LDA gives Cu2Co (No. 164) (+3% biaxial strain in the (0001) plane, other dimensions held) a magnetic moment per atom of 0.50 μB/atom. rev-vdW-DF2+SOC predicts that CrTi3Zr2 (No. 166) has a magnetic moment per atom of 0.22 μB/atom. LDA gives NiFe3Si4 (No. 146) a magnetic moment per atom of 0.21 μB/atom. r2SCAN gives InMn2N (No. 194) (remark: not the ground state) a magnetic moment per atom of 1.17 μB/atom. r2SCAN gives CoZrHfSi2 (No. 119) a magnetic moment per atom of 0.31 μB/atom. LDA (VWN) predicts that Mn2MgB2 (No. 139) has a magnetic moment per atom of 0.16 μB/atom. PBEsol gives CsCoS2 (Immm) a magnetic moment per atom of 0.14 μB/atom. r2SCAN gives scheelite GdAsO4 (on the lattice of GdTaO4) a magnetic moment per atom of 1.17 μB/atom. PBEsol+SOC gives Rh3Ru5 (No. 229) a magnetic moment per atom of 0.33 μB/atom. r2SCAN gives Zn3Ni4Fe (No. 123) (+1% biaxial strain in the (001) plane) a magnetic moment per atom of 0.48 μB/atom. MS-B86bl predicts that Cs2LiCrF6 (P-3m1) has a magnetic moment per atom of 0.30 μB/atom. r2SCAN gives Sc2MnNi3 (Cmmm) (+1.6% uniaxial strain along [001]) a magnetic moment per atom of 0.74 μB/atom.